[HSE] C14 Laves phase Na2Ba in P63/mmc, neutral N interstitial, 36-atom cell: DOS near EF (about ±0.4 eV) = 0.679 states/eV per atom
[HSE12s] intermetallic Mg₂RuPt₉ in P4/mmm, neutral B interstitial defect (Bᵢ), 24-atom cell: DOS near EF (about ±0.4 eV) = 0.619 states/eV per atom
[HSE] FePt3 in P4/mmm, Ag substituting for Pt (site 1 of 2), 1 in 24: DOS near EF (about ±0.4 eV) = 0.439 states/eV per atom, net spin magnetization integrated over the cell = 0.000 μ_B, largest atomic spin magnetic moment = 3.900 μ_B
[optB88-vdW] intermetallic YFePd₆ in P4/mmm, substitutional La impurity at the Y site (La_Y), 1 in 4: DOS near EF (about ±0.4 eV) = 0.721 states/eV per atom, spin polarization near EF = -19.34 %, net spin magnetization integrated over the cell = 16.5 μ_B, largest atomic spin magnetic moment = 3.291 μ_B
[LAK] SrCaBi6 in P4/mmm (remark: doubtful): DOS near EF (about ±0.4 eV) = 0.521 states/eV per atom
[DFT-LDA] LaIrGe in P213: DOS near EF (about ±0.4 eV) = 0.416 states/eV per atom
[r²SCAN] gadolinium cobalt silicide (GdCoSi₃) in Fmm2: DOS near EF (about ±0.4 eV) = 0.303 states/eV per atom, spin polarization near EF = 1.92 %, isotropic shear modulus μ (Hill approximation) = 79.27 GPa, aggregate Young's modulus Y (VRH) = 197.5 GPa, largest atomic spin magnetic moment = 7.050 μ_B, isotropic Poisson ratio (VRH) = 0.246
[rVV10] Zr4TeS7 in Cm (remark: doubtful): DOS near EF (about ±0.4 eV) = 0.216 states/eV per atom
[TASK] zirconium cobalt nickel germanide (ZrCo₃Ni₃Ge₆) in P31m: DOS near EF (about ±0.4 eV) = 0.585 states/eV per atom
[GGA-PBEsol] platinum bismuth antimonide (Pt₂BiSb) in P6̄m2, neutral O interstitial defect (Oᵢ), 32-atom cell: DOS near EF (about ±0.4 eV) = 0.480 states/eV per atom
[WC] HfNbO4 in P-421m, neutral O vacancy (next to 2 Hf and 1 Nb), 24-atom cell: DOS near EF (about ±0.4 eV) = 0.416 states/eV per atom
[HSE] cobalt nickel silicide (Co₅Ni₃Si₄) in Pm: DOS near EF (about ±0.4 eV) = 0.372 states/eV per atom